Ba2CuN2Ni2 (space group #64) by DFT (r2SCAN) -> enthalpy of formation -0.5 eV/atom
(001) AlInS2 surface (space group #15) by DFT (r2SCAN) -> specific surface energy 0.1 J/m²
Ba3KO10Sn2Ta (space group #123) by DFT (r2SCAN) -> calculated band-gap energy 1.4 eV
(001) BeH4K2 surface (space group #62) by DFT (r2SCAN) -> ionization potential 4.7 eV
AlInO3 (space group #194) by hybrid DFT (HSE06) -> cell volume per atom 11 Å³/atom
CoGeSn2 (space group #64) by DFT (r2SCAN) -> shear modulus 51 GPa, modulus of elasticity in tension 123 GPa
(111) BeCa7Mn8O48Te8 surface (space group #1) by r²SCAN+U -> specific surface energy 1.1 J/m²
(10-12) BaCs2 surface (space group #194) by r²SCAN+rVV10 (remark: perhaps lowered by a distortion) -> specific surface energy 0.1 J/m²
(11-23) Al6Fe2ScZr3 surface (space group #160) by DFT (r2SCAN) -> specific surface energy 1.9 J/m²
Cl5Cs6I (space group #123) by r²SCAN+rVV10 -> D_calc 4.23 g cm⁻³, ΔE vs. competing phases 13 meV atom⁻¹, E_coh 3.30 eV/atom
(110) titanium dioxide surface (space group #139), on: cation by r²SCAN+U -> H2O adsorption energy at a metal or metalloid cation site -0.59 eV, NH3 adsorption energy at a metal or metalloid cation site -0.75 eV, adsorption energy difference (H2O minus NH3) at a metal or metalloid cation site 0.15 eV
Ga2Hf2N (space group #194) by DFT (r2SCAN) -> D_calc 10.24 g cm⁻³, ΔE vs. competing phases 144 meV atom⁻¹, E_coh 5.56 eV/atom, N(E_F) 0.47 per eV per atom
Al3MoSiV (space group #5) by DFT (r2SCAN) -> enthalpy of formation -0.3 eV/atom
In5S11Sc6 (space group #164) by r²SCAN+rVV10 -> calculated band-gap energy 0.0 eV
Ag6CaO8 (space group #200) by DFT (r2SCAN) -> weight fraction released as O2 in the first step 3.9 %
AuCu3-type lanthanum tristannide by DFT (r2SCAN) -> enthalpy of formation -0.6 eV/atom [measured: formation enthalpy -60.25 kcal/mol, or -0.6532 eV/atom (AuCu3 type, 298 K, DTA)]